Calculated properties

With a mean-field microkinetic model on RPBE//rev-vdW-DF2 (worse than guessing on published processes), we obtain for three-step thermal Pt ALD on Pt(111) with Pt(CH<sub>3</sub>)<sub>2</sub>(cod) as the precursor, then O<sub>2</sub>, then H<sub>2</sub> as co-reactants (doses: 10 Pa for 2 s then 100 Pa for 10 s then 100 Pa for 10 s, with 5 s purges, cod: 1,5-cyclooctadiene) (remark: this model missed its lab check; the precursor already loosens a ligand as it lands; the model has no sink for the precursor's carbon, so any that stays limits growth; no growth of Pt; that may be false, as this functional puts deposition too far uphill) a net number of Pt atoms deposited per unit area per cycle at 100 °C of 0.00 atoms/nm², a net number of Pt atoms deposited per unit area per cycle at 200 °C of 0.00 atoms/nm² and a net number of Pt atoms deposited per unit area per cycle at 300 °C of -0.035 atoms/nm².